First-principles data

Ba3Pd4In4 (space group Immm) by r2SCAN => resistivity–mean free path product along the worst axis 39.7 ×10⁻¹⁶ Ω m²
rhombohedral Na4Nd3TmS8 (space group R-3m) by r2SCAN => formation energy relative to the convex hull 8 meV/atom, ρ 4.14 g/cm^3
Mn5Fe3 (space group Cmmm) by r2SCAN => magnetic moment per atom 1.10 μB per atom
monoclinic Ba2TlPb (space group P21/m) by r2SCAN => average volume per atom 41.9 Å^3/atom
rhombohedral Ta2Ru3Ge2 (space group R3m) by r2SCAN => conduction-band effective mass parallel to the ab plane 0.38 m₀, electron m* (∥ c) 0.28 m₀
orthorhombic Cs2MgZnAs2 (space group Ibam) by HSE06 => calculated band gap 1.26 eV
Cs2Cu3ZrF12 (space group P21/m) by r2SCAN => m_e* 8.00 m₀
monoclinic Sc6Bi3Sb2Te (space group C2/m) by r2SCAN+rVV10 => tellurium 5p occupation number per atom 4.7, tellurium 5p band centre (filled states only, Fermi level at zero) -4.30 eV